Computed values

r²SCAN gives Al5Mn3 in No. 139 a bulk modulus B of 99 GPa.
r2SCAN+U predicts that ilmenite-type NiMnO3 in R-3 has a bulk modulus B of 206 GPa.